## Nb7B4C4 (Immm), (001) surface
RPBE results
remark: on (001), O next to Nb, H to C
E_ads(dissociated H2O, adjacent fragments, RPBE): 0.13 eV

## Ti3V3Ge5 (100) surface (C2/m)
RPBE results
remark: on (100), O next to Ti, H to Ti and V
E_ads(dissociated H2O, adjacent fragments, RPBE): -1.90 eV

## ScZrN2 (110) surface (P4/mmm)
RPBE results
remark: on (110), O next to Zr, H to N
E_ads(dissociated H2O, adjacent fragments, RPBE): -0.56 eV